Simulation summary

| crystal | space group | case | functional | remark | result |
|---|---|---|---|---|---|
| (010) NbPtSi surface | Pnma | t$_{film}$ = 5.7 Å | DFT-PBEsol | - | density of states within about 0.2 eV of the Fermi energy 0.822 states/eV per atom |
| (11$\bar{2}$0) CoIrNiRh surface | R3m | t$_{film}$ = 6.6 Å | DFT-HSE06 | doubtful: it includes the strain energy of another functional's geometry | surface formation energy 2.0 J/m² |
| B20 nickel monosilicide | - | cobalt substitutional on nickel ($\mathrm{Co_{Ni}}$), doped with 12.5% cobalt | DFT-r2SCAN | - | a-axis length 4.448 angstrom; average distance from the impurity site to the 7 nearest atoms 2.354 angstrom; lattice volume change on a per-atom basis -1.140 % |
| spinel magnesium scandium selenide | - | neutral interstitial selenium ($\mathrm{Se_{i}}$), 28-atom supercell, elemental reference states | DFT-PBEsol | - | ΔE$_{f}$ 1.0 eV |
| Ga$_{3}$In$_{3}$Se$_{8}$ | R$\bar{3}$m | neutral gallium vacancy ($\mathrm{V_{Ga}}$) (6-fold site), 28-atom supercell, elemental reference states | DFT-HSE06 | doubtful: it includes the strain energy of another functional's geometry | ΔE$_{f}$ -0.6 eV |
| Ba$_{2}$FeO$_{6}$Ti | Fm$\bar{3}$m | neutral iron vacancy ($\mathrm{V_{Fe}}$), 40-atom supercell | DFT-HSE06 | - | density of states within about 0.4 eV of the Fermi energy 0.114 states/eV per atom; spin polarization P close to the Fermi level 99.39 %; net spin magnetic moment per cell 8 μ_B; largest local spin magnetic moment μ$_{spin}$ 3.117 μ_B |
| (100) Mg$_{4}$ScSe$_{5}$ surface | I4/mmm | t$_{film}$ = 5.8 Å | DFT-HSE06 | doubtful | density of states within about 0.2 eV of the Fermi energy 0.253 states/eV per atom |
| LiNaTe | Pnma | - | TASK | - | calculated largest spacing between adjacent energy levels near the Fermi level 4.532 eV; calculated gap between the highest occupied and lowest unoccupied levels 4.532 eV |
| (110) Au$_{8}$Ir surface | I4/mmm | t$_{film}$ = 6.1 Å | DFT (LDA) | - | work function φ 5.1 eV |
| SiTeV | P4/nmm | - | DFT-r2SCAN | - | density of states within about 0.2 eV of the Fermi energy 0.589 states/eV per atom |
| Hf$_{4}$N$_{2}$Si | Cmcm | neutral silicon vacancy ($\mathrm{V_{Si}}$), 42-atom supercell, elemental reference states | SG4 | doubtful: it includes the strain energy of another functional's geometry | ΔE$_{f}$ 2.5 eV |
| I$_{6}$KPb$_{2}$Rb | R3 | tellurium substitutional on iodine ($\mathrm{Te_{I}}$) (site 1 of 2), 1/18 substitution | vdW-DF-C09 | - | net spin magnetic moment per cell 1 μ_B; largest local spin magnetic moment μ$_{spin}$ 0.817 μ_B |
| AgAsCuO$_{4}$ | I$\bar{4}$ | cadmium substitutional on silver ($\mathrm{Cd_{Ag}}$), 1/4 substitution | DFT-r2SCAN | - | net spin magnetic moment per cell 3 μ_B; largest local spin magnetic moment μ$_{spin}$ 0.552 μ_B |
| HgO$_{4}$Sr$_{2}$Zn | P2/m | - | DFT-r2SCAN | - | alloy formation enthalpy from the R$\bar{3}$m parent compounds SrZnO$_{2}$ and SrHgO$_{2}$ 9.280 meV per atom |
| titanium orthosilicate (TiSiO$_{4}$) | P$\bar{4}$2$_{1}$m | (001) surface, t$_{film}$ = 17.1 Å | DFT-HSE06 | - | surface formation energy 2.3 J/m² |
| (100) B19 MoRh surface | - | t$_{film}$ = 11.0 Å | DFT-r2SCAN | - | density of states within about 0.2 eV of the Fermi energy 0.860 states/eV per atom |
| AuNiPdZn | Pmmm | - | SevenNet-l3i5 (machine-learned potential) | - | atomic volume 15 Å3/atom |
| Ag$_{2}$AlZn$_{5}$ | I4/mmm | lithium substitutional on zinc ($\mathrm{Li_{Zn}}$) (next to 4 Ag, 2 Al and 6 Zn), 1/20 substitution | r2SCAN+SOC | - | density of states within about 0.4 eV of the Fermi energy 0.263 states/eV per atom |
| Mo$_{3}$Se$_{8}$Ta | P$\bar{6}$m2 | bromine substitutional on selenium ($\mathrm{Br_{Se}}$) (site 4 of 4), 1/24 substitution | SevenNet-l3i5 (machine-learned potential) | doubtful: it includes the strain energy of another functional's geometry | substitutional energy 0.5 eV |
| MoReS3Se | P2/m | sheet, 2 layers | HSE06+D3(BJ) | - | density of states within about 0.2 eV of the Fermi energy 0.403 states/eV per atom |
| (110) CrGa$_{2}$Ir surface | Fm$\bar{3}$m | t$_{film}$ = 6.4 Å | DFT-PBEsol | - | average nearest-neighbor distance 2.564 angstrom; separation of the film's two opposite outermost atomic planes 4.623 angstrom; shortest interatomic distance 2.509 angstrom |
| (110) La$_{3}$ScZn$_{4}$ surface | P4/mmm | t$_{film}$ = 12.3 Å | DFT-PBEsol | - | work function φ 3.2 eV |
| (110) Ca$_{5}$Mg$_{4}$Y surface | P4/mmm | t$_{film}$ = 10.9 Å | HSEsol | doubtful: it includes the strain energy of another functional's geometry | surface formation energy 0.6 J/m² |
| AlAsGa$_{2}$P$_{2}$ | P3m1 | - | DFT-r2SCAN | - | a-axis length 3.908 angstrom; lattice constant c 19.15 angstrom |